DFT results

ordered W₀.₈Mo₀.₂ [C2/m, #12] by GGA-PBEsol -> DOS near E_F (about ±0.2 eV) 0.488 states/eV per atom
TaW₂N₃ (10-10) surface [P-62c, #190], 8.7 Å film by GGA-PBE -> DOS near E_F (about ±0.2 eV) 0.516 states/eV per atom
NaBiTe₂ [R-3m, #166] by GGA-PBE -> calculated widest band gap in the vicinity of the Fermi level 1.069 eV, calculated highest occupied to lowest unoccupied eigenvalue gap 1.069 eV
D019 Mg₀.₇₅Cd₀.₂₅ by GGA-PBEsol -> atomic volume 21 Å³ per atom